Calculations on the Si-O bond-breaking step in wet etching of low-k OSG (modeled by the Si(CH3)2(OH)-OH cluster) by HF plus H3O⁺ in water (3 further explicit waters, etchant at 1 mol/L, its parts already together, direct path with no adduct) with ωB97M-V/SMD//B3LYP-D4 (remark: this method missed its lab check) yield a Gibbs free energy of the reactant complex relative to the separated reactants at 25 °C of 11.6 kJ/mol, a free energy of activation for Si–F bond formation with Si–O bond cleavage and 3 hydrogen transfers at 25 °C, measured from the isolated reactants of 56.8 kJ/mol and a Gibbs free energy change from the separated reactants to the product complex at 25 °C of -15.2 kJ/mol.
With BEEF-vdW on rescaled rev-vdW-DF2 geometries, we obtain for one Sb atom in Cu(110) (substitutional site, top surface layer) (remark: the same calculation in rev-vdW-DF2 missed its lab check on pure metals) a substitution energy of Sb for Cu (Sb referenced to gas-phase SbH3 minus 3/2 H2, Cu to solid Cu) of -2.40 eV and a segregation energy E_seg with respect to the same type of site at a depth of 3.7 Å (negative if this site is favoured) of -1.68 eV.
With ωB97M-V//ωB97X-D3(BJ), we obtain for the WF⁻ + Cl dissociation channel of isolated WFCl⁻ (remark: not checked against measurements; a ground state's spin is unsure) an E_diss at 0 K of 5.25 eV.
With r2SCAN ΔSCF on r2SCAN+rVV10 geometries, we obtain for a Cl atom (bonded to Mo; one of 4 alike) of intact adsorbed MoOCl4 on (0001) face of low quartz (α-SiO2), terminated by geminal silanols at 9.7 per nm² (coverage 0.70 per nm²) (remark: not checked against measurements) a Cl 2p3/2 BE shift (reference: Cl attached to Mo in MoOCl4 vapor) of -0.87 eV, an initial-state contribution to the chlorine 2p3/2 chemical shift from chlorine bonded to molybdenum in MoOCl4 vapour of -0.15 eV and a final-state component ΔE_final of the Cl 2p3/2 shift from Cl bonded to Mo in MoOCl4 gas of -0.72 eV.
Calculations on a neutral B atom on Ga's site in clean GaN(0001) 2x2, Ga adatom model (1.05 nm² cell) with RPBE//r2SCAN+rVV10 (remark: r2SCAN+rVV10 missed its lab check) yield a segregation energy from the fifth atomic layer to an adatom's place (negative if favourable) of 1.46 eV, a segregation energy from the fifth atomic layer to the top atomic layer (a site that bears an adatom) (negative if favourable) of -0.68 eV, a segregation energy from the fifth atomic layer to the top atomic layer (a threefold site) (negative if favourable) of -0.94 eV and a fifth-to-third atomic layer segregation energy ΔE_seg (negative when energetically favored) of -0.14 eV.
Calculations on a neutral Hf vacancy in HfB2 in P6/mmm (rich limits set by the pure elements or spontaneous vacancies, ignoring other compounds) with DFT-r2SCAN (remark: not checked against measurements; may not be converged with the cell's size) yield an E_f (Hf-rich) of 4.62 eV and an E_f (B-rich) of 1.41 eV.
Calculations on gaseous Mo(CO)(PH3) (name: carbonyl(phosphine)molybdenum) with ωB97M-V//ωB97X-D3(BJ) (remark: a ground state's spin is unsure) yield a Mo 4d character of the orbital vacated on vertical ionization of 70 %, an O 2p character of the orbital vacated on vertical ionization of 15 %, a C 2p character of the orbital vacated on vertical ionization of 10 % and a hole-orbital RMS radius (vertical ionisation) of 1.6 Å.
Calculations on the cleavage of the acetylacetonate ligand from adsorbed Al(C2H5)2(acac) on Al/Sc-terminated Al3Sc(111) (both fragments remaining adsorbed) (acac: acetylacetonate) with rev-vdW-DF2 (remark: this method puts whole depositions too far uphill) yield a ΔE_r (each adsorbed species calculated separately) of -0.15 eV.
Calculations on the reaction N-H* + Ru(acac)3 → N-Ru(acac)2* + Hacac (Ru(acac)3 = tris(acetylacetonato)ruthenium) on non-crystalline Si3N4 with 4.3 surface NH2 and 4.3 surface NH per square nanometer (2.33 nm² cell, gas at 10 Pa) with transition-state theory on r2SCAN+rVV10 (remark: this method missed its lab check on sticking probabilities; its edge-sharing tetrahedra may be unusually reactive; one patch of a glass that a learned potential made; the slab has a lower form) yield a k_B T² d ln k/dT for the reaction from the adsorbed state at 250 °C of 1.63 eV, a base-10 logarithm of the Arrhenius A factor for reaction from the adsorbed precursor state in s⁻¹ at 250 °C of 12.7, a log10(k/s⁻¹) from the adsorbed state at 250 °C of -3.0, a base-10 logarithm of the reverse rate coefficient in s⁻¹ at 250 °C of 7.9 and a log10 of the reactive sticking probability at 250 °C of -13.0.
With optB88-vdW//r2SCAN+rVV10, we obtain for the reaction PCl3 → PCl2* + Cl* on Ge(100)-(2×1):H with one H per dimer atom (1.28 nm² cell) (remark: r2SCAN+rVV10 missed its lab check on barriers; a lower path may exist; a structure isn't fully relaxed; other bonds change too; the saddle may be that of another motion) an activation energy from the adsorbed state of 1.81 eV and a transition-state energy relative to the separated reactants of 1.40 eV.
With DFT-r2SCAN, we obtain for calcium replacing carbon in 4H-silicon carbide in P6_3mc (4H polytype, hexagonal (h) C site, charge -1, 1 unpaired electron, Ca relaxed off the site) (remark: its structure depends on the supercell's size) an interatomic distance between Ca and the closest of the carbon atoms neighboring it or its unrelaxed position of 2.40 Å, a distance r(Ca–Si) to the 2 nearest Si atoms adjacent to Ca or to its site before relaxation of 2.47 Å, a 2nd shortest Ca–C distance, counting neighbors of Ca and of its unrelaxed position of 2.49 Å, a Ca–Si distance for the 3rd nearest Si atom among the neighbors of Ca and of its initial site of 2.57 Å and a calcium–silicon separation for the 4th closest Si in the combined coordination environment of Ca and its unrelaxed site of 2.67 Å.
Calculations on the nearest metal to an H on metal at interstitial H (charge -1) in a-InGaZnO4 (low density, 5.53 g/cc) with r2SCAN ΔSCF (remark: not checked against measurements; a learned potential made the glass; without the cell's charged background, about 0.2 eV higher per unit of positive charge; some sites include a lasting rearrangement of the glass; most sites probably have a lower form) yield a site-averaged In 3d CLS (9 In sites, site BE minus mean In BE in the defect-free film) of -0.22 eV, a lower end of the range of In 3d binding-energy shifts ΔE_b at 9 In sites (zero at the In mean of the film without defects) of -0.68 eV, an In 3d core-level shift (CLS) from the mean In 3d BE of the defect-free film, maximum across the 9 sites that are In of 0.03 eV, an In 3d XPS binding energy shift from the indium average of the defect-free film, mean of the 5 sites coordinated to 4 O and 1 H of -0.20 eV, an In 3d XPS binding energy shift from the indium average of the defect-free film, mean of the 4 sites coordinated to 5 O and 1 H of -0.24 eV and a site-averaged Zn 2p CLS (15 Zn sites, site BE minus mean Zn BE in the defect-free film) of -0.06 eV.